According to DD-PBE0 on HSE06 geometries, a titanium atom occupying a hafnium lattice site complexed with a carbon atom occupying an oxygen lattice site in polar orthorhombic HfO2 (space group Pca21, No. 29) (charge -1, spin 1/2, on the O site with 3 Hf at a mean 2.10 Å, about C1 symmetry, nucleus: Ti with 1 C at 1.89 Å and 6 O at 2.07 to 2.38 Å, part of the defect, 1.89 Å from the atom with the most spin) (remark: transition-metal guests' couplings missed their lab check; this charge is never the stable one; much of the isotropic part may be the PAW potential's error; the electron may be partly the host's own; the orbital term is left out, and may be large) has an isotropic ⁴⁷Ti hyperfine coupling a of 2.15 MHz.
At the r²SCAN level, interstitial Cl in amorphous In-Zn oxide (In:Zn = 1:5) (mean over sites, Fermi level at the conduction band minimum, against ½Cl2) (remark: a learned potential made the glass; not checked against measurements) shows a formation energy (charge -1) of -0.75 eV.
According to r²SCAN+rVV10 on rescaled rev-vdW-DF2 geometries, interstitially dissolved subsurface P in TiN(100) (most stable subsurface site at depths of 2.15 to 4.3 Å, 1.4 P per nm²) (remark: the same calculation in rev-vdW-DF2 missed its lab check on pure metals; metastable, as a structure with a displaced host atom lies over 1 eV lower) has an absorption energy (P taken from gaseous PH3 minus 3/2 H2, negative if exothermic) of 9.04 eV and an energy relative to P on the surface of 9.27 eV.
At the DD-PBE0 on HSE06 geometries level, a nitrogen self-interstitial complexed with a boron atom occupying an aluminum lattice site in 2H-AlN (charge 0, spin 1/2, about Cs symmetry, nucleus: N with 1 N at 1.36 Å and 3 Al at 1.88 to 1.94 Å, 1.36 Å from the atom with the most spin) shows an isotropic ¹⁴N hyperfine coupling a of 4.76 MHz, an axial ¹⁴N hyperfine coupling b (A∥ = a + 2b) of 13.5 MHz, a quadrupole coupling eQVzz/h of ¹⁴N of -3.57 MHz and a net spin on the atom (in its Voronoi cell) of 0.242 electrons.
According to harmonic transition-state theory on optB88-vdW//rev-vdW-DF2, decomposition of adsorbed Mo(C6H6)2 to adsorbed Mo(C6H6) and adsorbed C6H6 on Mo(110) with 4.6 preadsorbed O atoms per nm² (supercell area of 1.75 nm²) (remark: the same calculation in rev-vdW-DF2 missed its lab check on clean surfaces' barriers; the path may rise further; any barrier to entering the layer is left out; only an estimate, as no saddle converged; may be too fast, as any rise to the separated fragments isn't counted) has a log10 of the reaction probability per collision from the gas (300 °C, if the layer doesn't block it) of 0.0.
At the HSE level, an yttrium atom occupying a zirconium lattice site in HfZrO4 (hafnium zirconium oxide) (space group Pc, No. 7) (total magnetic moment 2 μB for q = +1 and 1 μB for q = 0) (remark: the same atoms are lower as another defect; the host itself traps this carrier about as well) shows a transition level above valence band (+1/0) of 0.44 eV and a transition level below conduction band (+1/0) of 5.18 eV.
At the G0W0@ωB97X-D3(BJ)//ωB97X-D3(BJ) level, gaseous BCl2(NSi2H6) (name: dichloro(disilylamino)borane) shows a binding energy of occupied level 1 (counted from the highest, with levels of like energy grouped) of 10.9 eV, a binding energy of occupied level 2 (counted from the highest, with levels of like energy grouped) of 11.5 eV, a binding energy of occupied level 3 (counted from the highest, with levels of like energy grouped) of 12.0 eV, a binding energy of occupied level 4 (counted from the highest, with levels of like energy grouped) of 12.4 eV, a binding energy of occupied level 5 (counted from the highest, with levels of like energy grouped) of 12.6 eV and a binding energy of occupied level 6 (counted from the highest, with levels of like energy grouped) of 12.9 eV.
At the RPBE//r²SCAN+rVV10 level, the reaction CH3(g) + H* → CH4(g) (abstraction by a radical) at a surface N adatom on InN(0001)-2×2, N adatom structure, H-covered (1.30 nm² supercell) (remark: not checked against measurements; an electron probably moves on adsorption; the surface has already gained unpaired spins) shows an adsorption energy before reaction (negative if bound) of -0.47 eV.
According to HSE, C on Si's site with added H near the interface of HfO2 on Si(001) (3.2 Å into the Si from interface 1, the upper (001) face of Si against HfO2) (remark: one site in one model; shallow levels aren't counted; the passivant doesn't stay bonded at the defect; its depth differs with its charge) has a stable charge with the Fermi level at the VBM of Si of 1 e and a stable charge with the Fermi level at the CBM of Si of -1 e.
At the r²SCAN level, a Zn atom (with a share of the trapped electrons; neighbours O at 1.94, 1.96 and 2.13 Å; nearest metal Zn at 2.53 Å; 1.61 Å from the defect) at an O vacancy (charge 0; the missing O was bonded to 1 In and 2 Zn; nearest metals Zn at 1.6 Å, Zn at 1.7 Å, In at 1.8 Å, Zn at 2.8 Å and In at 3.0 Å) in amorphous In-Ga-Zn-O (In:Ga:Zn = 1:1:4) (remark: a learned potential made the glass) shows a gain of s electrons in the atom's sphere (relative to the same atom without the defect) of 0.05.
At the rev-vdW-DF2 level, the reaction Ru(Me-amd)2(CO)* → Ru(Me-amd)2* + CO* on Al/Ru-terminated RuAl(110) (Me-amd: N,N'-dimethylacetamidinate) (remark: this method missed its lab check; the saddle has no imaginary mode on a rigid slab; the barrier may be too low, as DFT didn't follow the whole path) shows an activation barrier from the adsorbed reactant of 0.16 eV.
At the r²SCAN+rVV10 + harmonic transition-state theory on rescaled rev-vdW-DF2 geometries and vibrations level, P migration toward the interior of CoSi2 at its Co/Si-terminated (110) facet (1.2 × 10¹⁴ P atoms/cm², from the preferred adsorption site to the preferred site up to 2.15 Å below the surface) (remark: not checked against measurements; the saddle leads to a state with a displaced host atom) shows a log10 of the rate constant in s⁻¹ (200 °C) of -29.0, a log10 of the rate constant in s⁻¹ (300 °C) of -21.7 and a log10 of the rate constant in s⁻¹ (400 °C) of -16.6.
At the transition-state theory with Eckart tunneling on PW6B95-D3(BJ)//ωB97X-D3(BJ) level, the gas-phase protolysis Sc(Me-amd)3 + H2O2 → Sc(Me-amd)2(OOH) + HMe-amd (HMe-amd: N,N'-dimethylacetamidine, Me-amd: N,N'-dimethylacetamidinate) (remark: the same calculation in ωB97M-V missed its lab check on rates; overstated, as the saddle lies below the reactants) shows a log10 of the rate constant in cm³ molecule⁻¹ s⁻¹ (100 °C, high-pressure limit) of -9.5, a log10 of the rate constant in cm³ molecule⁻¹ s⁻¹ (200 °C, high-pressure limit) of -10.4, a log10 of the rate constant in cm³ molecule⁻¹ s⁻¹ (300 °C, high-pressure limit) of -11.2 and a log10 of the rate constant in cm³ molecule⁻¹ s⁻¹ (400 °C, high-pressure limit) of -11.8.
At the DD-r²SCAN level, antisite silicon on the carbon sublattice complexed with a magnesium atom occupying a silicon lattice site in 4H-SiC (space group P63mc, No. 186) (C k site and Si k site, total magnetization 1 μB at defect charge +1 and 0 μB at 0, relaxed to a metastable local minimum at charge +1) (remark: one charge is never the lowest (negative U); such values missed their lab check) shows an emission width at 0 K (electron capture at charge +1) of 0.32 eV.
At the r²SCAN+rVV10 level, the band of the Hf-Cl stretch of Cl bonded to Hf (mixed with the Hf-O stretch of O bonded to Hf and three Zr; one mode per cell) at the reacting site after the step O-H* + O-HfCl3* → (O)2HfCl2* + HCl (earlier: HfCl4 binds at O-H and loses Cl as HCl) on hydroxylated monoclinic ZrO2(-111), with 4.5 bridging OH per nm² (1.3 nm² cell) (remark: such values missed their lab check in r2SCAN+rVV10; the product may have lower forms; less sure, as it couples to atoms that were held) shows a harmonic wavenumber of 352 cm-1 and a harmonic wavenumber with D in place of H of 352 cm-1.
According to one-shot HSE06 on r²SCAN+rVV10 orbitals and geometries, a free-standing (111) film of 5 cation layers cut from cubic (fluorite, Fm-3m) CeO2 (with 1 × (3 O replaced by 2 N) on each face per 51 Å² cell) (remark: this method missed its lab check; the k-mesh can miss a band edge) has an ionisation energy (from the bulk band edge, mean of both faces) of 6.25 eV.
At the r²SCAN-D4//ωB97X-D3(BJ) level, the gas-phase dissociation MgCp2(OH2) → MgCp(OH2) + Cp (remark: not checked against measurements) shows a bond dissociation energy at 0 K of 3.23 eV.
According to r²SCAN, heavily doped InSb (F-43m) with 3.12% substitution of In by Ge ([Ge] = 4.5×10²⁰ cm⁻³) (non-SOC calculation, ordered array of charge-neutral dopants, undoped r2SCAN+rVV10 cell parameters) (remark: the same calculation in HSE06 missed its lab check) has a theoretical change in the band gap (undoped host with as many electrons in jellium) of -0.002 eV.
According to HSE, Zn on Ga's site in β-Ga2O3 (space group C2/m) (on the Ga site with 4 O neighbours at a mean 1.84 Å, net spin 2 μB at charge +1 and 1 μB at charge 0, in a metastable form at charge 0) (remark: such values missed their lab check) has an effective phonon energy (charge +1, along the +1/0 configuration coordinate) of 34 meV, a relaxation energy (charge 0, from the geometry of charge +1) of 1.31 eV, a Huang Rhys factor (charge 0, from the geometry of charge +1) of 30 and an effective phonon energy (charge 0, along the +1/0 configuration coordinate) of 39 meV.
At the r²SCAN level, a titanium vacancy in rutile TiO2 (total magnetic moment 2 μB for q = 0 and 1 μB for q = -1) (remark: one charge is never the lowest (negative U); depends on the cell's size; the host also self-traps holes; such energies were too low in their lab check) shows a vertical photoionization energy (hole release from charge 0) of 2.05 eV.
According to ωB97M-V//ωB97X-D3(BJ), gaseous Sb(NCO)3 (name: tris(isocyanato)antimony) (remark: not checked against measurements) has a vertical ionization energy of 10.67 eV, an adiabatic ionization energy of 10.05 eV, a vertical electron affinity of 0.42 eV, an adiabatic electron affinity of 1.89 eV and an anion vertical detachment energy of 3.84 eV.
According to r²SCAN, a silicon atom occupying an arsenic lattice site complexed with a sulfur atom occupying an arsenic lattice site in zinc-blende GaAs (space group F-43m, No. 216) (lowest-energy configuration for each charge state) has a lowest principal value of the elastic dipole (positive if it expands the crystal) (charge 0) of -1.9 eV, a middle principal value of the elastic dipole (positive if it expands the crystal) (charge 0) of -1.8 eV and a highest principal value of the elastic dipole (positive if it expands the crystal) (charge 0) of -1.4 eV.
At the HISS level, a regular Si-N bond near the interface of Si3N4 on the polar faces of Al0.25Ga0.75N (1.1 Å into the amorphous Si3N4 from interface 2, the N face, (000-1), of Al0.25Ga0.75N against Si3N4, total charge 0, reaction: Si-N + HF → Si-F + H-N) (remark: one path at one site in one model; the bonds that change differ from those named; may include a change elsewhere in the stack; not checked against measurements) shows an energy of the initial state relative to the neutral site alone and HF in the gas of -0.33 eV, an energy of the transition state relative to the neutral site alone and HF in the gas of 2.74 eV and an energy of the final state relative to the neutral site alone and HF in the gas of -1.12 eV.
According to r²SCAN, a Ga atom (bonded to 4 O; 3.05 Å from the defect) at interstitial H (charge +1; as a hydroxyl; nearest metals Ga at 2.4 Å, Ga at 2.4 Å, Ga at 2.8 Å, Zn at 3.0 Å and Ga at 3.1 Å) in amorphous In-Ga-Zn oxide (In:Ga:Zn = 1:4:1) (remark: not checked against measurements; a learned potential made the glass; without the cell's charged background, about 0.2 eV higher per unit of positive charge; with the core hole its sign may differ) has an initial-state Ga 1s binding-energy shift (relative to its element's mean in the defect-free film) of 0.05 eV and an initial-state Ga 1s binding-energy shift (relative to the same atom without the defect) of 0.09 eV.